We ran revTPSS on VMo3 (Fm-3m) (at 5 GPa) and found that its mean density of states in a window of roughly ±0.2 eV centred on EF is 0.527 states/eV per atom and its Fermi velocity averaged over the Fermi surface is 6.559 10⁵ m/s. When B2AsN (R3m) is calculated with r2SCAN (remark: doubtful: the cell is unstable against strain in DFT), the elastic stiffness constant C11 is 230.0 GPa, the elastic stiffness constant C12 is 222.6 GPa, the elastic stiffness constant C13 is 72.53 GPa, the elastic stiffness constant C33 is 549.5 GPa and the elastic stiffness constant C44 is 119.3 GPa. When Pb2ZnS3 (I4/mmm) is calculated with r2SCAN, the density ρ is 6.542 g/cc, the average nearest-neighbor distance ⟨dNN⟩ is 2.476 Å, the a is 4.148 Å, the length of lattice vector c is 16.99 Å and the ⟨d⟩ from the Zn site to its 6 NNs is 2.724 Å. We ran PBEsol on Cs2KHTe2O8 (C2/m) and found that its lowest zone-centre optic mode frequency (negative when imaginary) is -173.3 cm-1, its average high-frequency dielectric constant is 2.804 and its direction-averaged n(0) is 1.675.